{"compound": "Ba2GaVO6", "space_group": "Fm-3m", "system": "on the lattice of Ba2GaNbO6", "method": "HSE06", "computed band gap [eV]": 2.8}
{"compound": "wolframite-type MnMoO4", "space_group": "P2/c", "method": "PBEsol", "remark": "not the ground state", "computed band gap [eV]": 0.0}
{"compound": "Mn1 Pt1 S4", "space_group": "C2/m, No. 12", "method": "rev-vdW-DF2", "computed band gap [eV]": 0.0}
{"compound": "O6 Th1 Ti1 Zr1", "space_group": "Cm, No. 8", "system": "uniaxially strained by +1.6% along [100], zero transverse strain", "method": "r2SCAN", "computed band gap [eV]": 3.6}